Computed values

formula, system, method, remark, result
O interstitial near the amorphous HfO2/amorphous InGaZnO4 interface, "within amorphous InGaZnO4, 4.5 Å off interface 2, attached to 2 O in charge state q = +2, to 1 In and 2 Zn in charge state q = -2", HISS, one site in one model; the defect moves or rebonds away from this site; not converged with the cell's size; its depth differs with its charge; the same calculation in HSE06 missed its lab check, (0/-2) charge transition level above the a-InGaZnO4 VBM 2.30 eV
V_O–Se complex near the a-SiO2/a-InGaZnO4 interface, "within non-crystalline InGaZnO4, 1.3 Å from interface no. 1", HISS, one site in one model; the glass itself may hold the carrier; includes a wider rearrangement of the stack; the same calculation in HSE06 missed its lab check, (+2/0) charge transition level above the a-InGaZnO4 VBM 2.60 eV
"O vacancy with extra NH, near the a-Al2O3/a-InGaZnO4 interface", "within non-crystalline InGaZnO4, 1.5 Å from interface no. 1", HISS, one site in one model; a metastable level in HSE06; the passivant doesn't stay bonded at the defect; includes a wider rearrangement of the stack; an unsure charge correction; the same calculation in HSE06 missed its lab check, (+4/+3) charge transition level above the a-InGaZnO4 VBM 2.31 eV